LiTmSiO4 (Pnma) was studied in DFT (r2SCAN), where its electric field gradient V_zz at Li equals -0.062 ×10²¹ V/m², its Li quadrupolar asymmetry parameter η_Q equals 0.99, its magnitude of the Li quadrupole coupling constant equals 0.060 MHz, its maximum lithium nuclear quadrupole resonance (NQR) frequency equals 0.035 MHz, its electric field gradient V_zz at Si equals -2.70 ×10²¹ V/m² and its Si quadrupolar asymmetry parameter η_Q equals 0.80.

KBCF6 (P21/c) was studied in DFT (r2SCAN), where its electric field gradient V_zz at K equals 0.74 ×10²¹ V/m², its K quadrupolar asymmetry parameter η_Q equals 0.84, its magnitude of the K quadrupole coupling constant equals 1.08 MHz, its maximum potassium nuclear quadrupole resonance (NQR) frequency equals 0.601 MHz, its electric field gradient V_zz at B equals -1.12 ×10²¹ V/m² and its B quadrupolar asymmetry parameter η_Q equals 0.05.

Fe2TiIn (P4/mmm) was studied in DFT (r2SCAN), where its electric field gradient V_zz at In equals 8.25 ×10²¹ V/m², its In quadrupolar asymmetry parameter η_Q equals 0.00, its magnitude of the In quadrupole coupling constant equals 154 MHz and its maximum indium nuclear quadrupole resonance (NQR) frequency equals 25.7 MHz.

Within DFT (r2SCAN), SrIrGa6 (P4/mmm) is found to have an electric field gradient V_zz at Sr of 4.04 ×10²¹ V/m², a Sr quadrupolar asymmetry parameter η_Q of 0.00, a magnitude of the Sr quadrupole coupling constant of 29.8 MHz and a maximum strontium nuclear quadrupole resonance (NQR) frequency of 4.96 MHz.

ordered Rb0.5K0.5ZnSb (P-3m1) was studied in r2SCAN+rVV10, where its electric field gradient V_zz at Rb equals -3.01 ×10²¹ V/m², its Rb quadrupolar asymmetry parameter η_Q equals 0.00, its magnitude of the Rb quadrupole coupling constant equals 9.70 MHz, its maximum rubidium nuclear quadrupole resonance (NQR) frequency equals 4.85 MHz, its electric field gradient V_zz at K equals -0.63 ×10²¹ V/m² and its K quadrupolar asymmetry parameter η_Q equals 0.00.

Within r2SCAN+rVV10, C10H8N2O4S (P-1) is found to have an electric field gradient V_zz at S of 5.31 ×10²¹ V/m², a S quadrupolar asymmetry parameter η_Q of 0.51, a magnitude of the S quadrupole coupling constant of 8.92 MHz and a maximum sulfur nuclear quadrupole resonance (NQR) frequency of 4.65 MHz.

SrMgAg4 (F-43m) was studied in DFT (r2SCAN), where its electric field gradient V_zz at Sr equals 0.00 ×10²¹ V/m², its electric field gradient V_zz at Mg equals 0.00 ×10²¹ V/m², its electric field gradient V_zz at Ag equals -7.80 ×10²¹ V/m² and its Ag quadrupolar asymmetry parameter η_Q equals 0.00.

Within DFT (r2SCAN), jamesonite (Pb4FeSb6S14) is found to have an electric field gradient V_zz at Fe of 9.43 ×10²¹ V/m² and a Fe quadrupolar asymmetry parameter η_Q of 0.20.

Ac2SI2 (R-3m) was studied in r2SCAN+rVV10, where its electric field gradient V_zz at Ac equals 0.55 ×10²¹ V/m², its Ac quadrupolar asymmetry parameter η_Q equals 0.03, its electric field gradient V_zz at S equals 0.04 ×10²¹ V/m², its electric field gradient V_zz at I equals 3.28 ×10²¹ V/m², its I quadrupolar asymmetry parameter η_Q equals 0.00 and its magnitude of the I quadrupole coupling constant equals 54.6 MHz.

Within r2SCAN+rVV10, (H6IO6)(HSO4) (P-1) is found to have an electric field gradient V_zz at S of 4.52 ×10²¹ V/m², a S quadrupolar asymmetry parameter η_Q of 0.57, a magnitude of the S quadrupole coupling constant of 7.58 MHz and a maximum sulfur nuclear quadrupole resonance (NQR) frequency of 3.99 MHz.

Within r2SCAN+rVV10, K3Nb2AsSe11 (Cc) is found to have an electric field gradient V_zz at As of -16.9 ×10²¹ V/m², an As quadrupolar asymmetry parameter η_Q of 0.56, a magnitude of the As quadrupole coupling constant of 127 MHz and a maximum arsenic nuclear quadrupole resonance (NQR) frequency of 66.8 MHz.

Within DFT (r2SCAN), La3Au9Sn2 (Immm) is found to have an electric field gradient V_zz at Sn of 11.3 ×10²¹ V/m² and a Sn quadrupolar asymmetry parameter η_Q of 0.33.

Within DFT (r2SCAN), Ag3Ni2O4 (P63/mmc) is found to have an electric field gradient V_zz at Ni of -0.20 ×10²¹ V/m², a Ni quadrupolar asymmetry parameter η_Q of 0.00, a magnitude of the Ni quadrupole coupling constant of 0.784 MHz and a maximum nickel nuclear quadrupole resonance (NQR) frequency of 0.392 MHz.

PdPtGa2 (P21) was studied in DFT (r2SCAN), where its electric field gradient V_zz at Pd equals 1.27 ×10²¹ V/m², its Pd quadrupolar asymmetry parameter η_Q equals 0.37, its magnitude of the Pd quadrupole coupling constant equals 20.2 MHz and its maximum palladium nuclear quadrupole resonance (NQR) frequency equals 5.91 MHz.

Within r2SCAN+rVV10, Mg2SnCl6 (P-31m) is found to have an electric field gradient V_zz at Cl of -7.59 ×10²¹ V/m², a Cl quadrupolar asymmetry parameter η_Q of 0.68, a magnitude of the Cl quadrupole coupling constant of 15.0 MHz and a maximum chlorine nuclear quadrupole resonance (NQR) frequency of 8.06 MHz.

AuPSe4 (P-1) was studied in r2SCAN+rVV10, where its electric field gradient V_zz at P equals -1.10 ×10²¹ V/m² and its P quadrupolar asymmetry parameter η_Q equals 0.42.